{"compound": "Mo at the Si site near the interface of a-SiO2 on ML MoS2", "system": "d = 6.9 Å from interface 2 into a-SiO2, local coordination 4 × O", "method": "HSE06+D3(BJ)", "remark": "one site in one model; one charge is only metastable; includes a wider rearrangement of the stack; this method missed its lab check; includes rebonding", "optical charge transition level from -1 to 0 with respect to the VBM of single-layer MoS2, positive upward [eV]": 0.50, "structural relaxation energy after vertical charging, q = -1 to q = 0 [eV]": 3.01, "1D configuration coordinate offset ΔQ, charge states 0/-1 [amu^½ Å]": 15.8}
{"compound": "Co(0001) (clean surface)", "system": "surface Co atom (bonded to 9 Co, and to Sn of the adsorbate; level with the adsorbate-free surface's top heavy atom; one of 2 alike) beside reacted SnCl4 (split into Sn (on Co) and 4 × Cl (on Co)), adsorbed at a surface density of 1.19 × 10¹⁴ per cm²", "method": "r2SCAN ΔSCF on r2SCAN+rVV10 geometries", "remark": "its lab check passed, but had no case like this; other products may be lower; about the mean of a spin-split line", "ΔBE(Co 2p3/2) vs. the substrate peak [eV]": -0.06, "initial-state contribution to the Co 2p3/2 core-level shift relative to the substrate peak [eV]": -0.10, "final-state (screening) contribution to the Co 2p3/2 binding energy shift from the substrate line [eV]": 0.04}
{"compound": "a shorted capacitor of polar (Pca21) Hf0.5Zr0.5O2 (111) between Pt(111) electrodes", "system": "6 cation planes thick, ordered alloy, fcc Pt strained to fit the film, abrupt single-domain model, polarization counted from cubic fluorite, with Al in place of all the outermost cations and 1/2 O removed for each outermost cation at its top interface, polarized away from the top interface", "method": "PBEsol on r2SCAN+rVV10 geometries", "remark": "the same calculation in HSE06 missed its lab check; an electrode reconstructed", "conduction-band offset from the electrode Fermi level (P away from the interface) [eV]": 2.10, "Schottky barrier for electrons ΦBn (P toward the contact) [eV]": 2.03, "hole Schottky barrier height with polarization pointing away from the interface [eV]": 1.87, "hole barrier height for polarization directed toward the interface [eV]": 1.94}
{"compound": "Cu3Al", "space_group": "No. 59", "system": "free-standing (100) nanofilm (thickness 1.47 nm), 7 atomic planes, setting with b longer than a, at 300 K, conduction along [010]", "method": "PBEsol on rescaled r2SCAN geometries", "remark": "not checked against measurements", "Sharvin conductance per width GSh/W at a Fermi-level offset of -0.2 eV [G₀/nm]": 16.6, "Sharvin conductance per width GSh/W at a Fermi-level offset of -0.1 eV [G₀/nm]": 16.4, "Sharvin conductance per width GSh/W at a Fermi-level offset of +0.1 eV [G₀/nm]": 18.0, "Sharvin conductance per width GSh/W at a Fermi-level offset of +0.2 eV [G₀/nm]": 18.2}
{"compound": "reaction of gaseous Co(CO)4 with 6 SiH2I2(g) to give solid CoSi2, 4 SiHI3(g), 4 CO(g) and 4 H2(g)", "method": "ωB97M-V with measured sublimation enthalpies and rev-vdW-DF2's formation energy of the solid", "remark": "this method missed its lab check", "heat of reaction at 298 K (ΔH) [eV]": -1.63}
{"compound": "θ-Al2O3", "system": "migration of the iron interstitial, path: the lowest for long-range travel along one line, charge +1", "method": "r2SCAN", "remark": "the supercell may bias an open shell's anisotropy; not checked against measurements", "energy barrier to migration with the cell volume changed hydrostatically by -1.5% [eV]": 0.252, "energy barrier to migration with the cell volume changed hydrostatically by +1.5% [eV]": 0.245, "migration energy at -2% biaxial strain in the (001) plane [eV]": 0.225, "migration energy at +2% biaxial strain in the (001) plane [eV]": 0.253, "hopping barrier at ε = -1% under uniaxial stress σ ∥ [100] [eV]": 0.255, "hopping barrier at ε = +1% under uniaxial stress σ ∥ [100] [eV]": 0.243}
{"compound": "amorphous SiO2 with a surface OH density of 4.1 nm⁻²", "system": "band of the N-C stretch of CH3 bonded to N (mixed with the N-C stretch of CH2 bonded to C and N; the higher in wavenumber of 2 such; one mode per cell) at the reacting site before the step (O)2Hf(NEtMe)2* + H2O → (O)2Hf(NEtMe)(OH)* + HNEtMe (earlier: Hf(NEtMe)4 binds at O-H and loses NEtMe as HNEtMe, then the grafted group loses NEtMe as HNEtMe to another O-H), cell area 1.5 nm²", "method": "r2SCAN+rVV10", "remark": "such values missed their lab check in r2SCAN+rVV10; one small patch, and a learned potential made the glass", "band position (harmonic approximation) [cm⁻¹]": 1156}
{"compound": "W(110) (clean surface)", "system": "surface W atom (bonded to 10 W, and to Cl of the adsorbate; level with the adsorbate-free surface's top heavy atom; one of 3 alike) beside the adsorbed product of the step SiCl4 → SiCl3* + Cl*, adsorbed at a surface density of 0.88 × 10¹⁴ per cm²", "method": "RPBE ΔSCF on r2SCAN+rVV10 geometries", "remark": "its lab check passed, but had no case like this; the product may have lower forms", "BE(W 4f7/2) relative to the Fermi edge with single-line experimental calibration [eV]": 31.26, "ΔBE(W 4f7/2) vs. the substrate peak [eV]": -0.14}
{"compound": "wurtzite InN", "space_group": "P63mc", "system": "Hf on In's site, charge +1, no free-carrier scattering, 1e20 defects/cm³, 300 K, relaxation-time approximation", "method": "PBEsol (partly with r2SCAN force constants) + T-matrix and Boltzmann transport", "remark": "the same calculation in r2SCAN missed its lab check on dopants that give free carriers; the defect's scattering is probably a little low; the host's gap nearly or wholly closes in this functional", "phonon frequency at 50% cumulative lattice thermal conductivity [THz]": 2.2, "phonon MFP at 50% thermal conductivity accumulation [nm]": 210}
{"compound": "one Br atom on free-standing pristine graphene", "system": "where it lands", "method": "r2SCAN+rVV10", "remark": "the spin state depends on the k-mesh", "total magnetization [μB]": 0.80}
{"compound": "monoclinic ZrO2", "system": "carbon substitutional on oxygen adjacent to a gallium substitutional on zirconium, defect charge +3, O site with CN = 3, C1 point symmetry", "method": "HSE06 at r2SCAN's lattice", "average C–O bond length over 2 bonds to the defect C [Å]": 1.266}
{"compound": "second transition state in the aqueous oxidation of the Si-Si bond of SiF3-SiH2BH3⁻ (a cluster model of boron-doped silicon) by peracetic acid", "system": "3 further explicit waters, etchant at 1 mol/L, multistep oxidation; at this point: Si-O forms, Si-Si breaks, O-O breaks and H transfer", "method": "B3LYP-D4/C-PCM", "Si–Si(leaving group) distance [Å]": 2.409, "modulus of the imaginary frequency ωi [cm⁻¹]": 455}
{"compound": "adsorbate-free rutile-type TiO2(110)", "system": "reaction Ti* + 4 Htfac(g) → Ti vacancy holding 4 H + Ti(tfac)4(g) (tfac = trifluoroacetylacetonate) at a top Ti atom (originally bonded to 5 O), 1.15 nm² surface cell", "method": "r2SCAN+rVV10", "remark": "this method missed its lab check on which materials etch; sensitive to the slab's thickness", "overall ΔE per removed atom [eV]": -1.51}
{"compound": "thermal ALD of TaN on N-terminated ε-TaN(10-11) from TaI5, then N2H4", "system": "doses: 10 Pa for 2 s then 100 Pa for 10 s, with 5 s purges", "method": "a mean-field microkinetic model on rev-vdW-DF2 (worse than guessing on published processes)", "remark": "this model missed its lab check; the model lacks some of a nitride's states, so a lack of growth may be false; by-products leave only because the model's crowding weakens their binding; a dose's limit may be the assumed depth at some temperatures", "lowest deposition temperature within the ALD window, scanned from 50 to 400 °C [°C]": 325, "maximum ALD window temperature in a 50–400 °C scan [°C]": 400}
{"compound": "In at the Mo(110)/TiN(001) coincidence interface", "system": "0.84 nm² of interface per solute atom, surface cell ratio 12:10, relative rotation 26.2°, residual TiN strain -1.9% / -4.1%", "method": "RPBE", "remark": "the same calculation in r2SCAN missed its lab check; an idealized interface, with no sites tried inside the TiN; the fracture surfaces are metastable", "solute-induced change in the work of separation per solute atom in the Rice-Wang model, solute on the TiN side after fracture (negative = embrittling) [eV]": 0.36}
{"compound": "amorphous In-Ga-Zn oxide (In:Ga:Zn = 1:3:6)", "system": "Ga atom (bonded to 4 O; 3.56 Å from the defect) at interstitial H (charge -1; as H on metal; nearest metals Zn at 1.7 Å, Zn at 1.7 Å, Zn at 3.1 Å, Zn at 3.1 Å and Zn at 3.3 Å)", "method": "r2SCAN", "remark": "such values missed their lab check; a learned potential made the glass; usually not the lowest form at this charge", "C_Q(⁷¹Ga) [MHz]": 18.0, "electric field gradient asymmetry parameter": 0.66}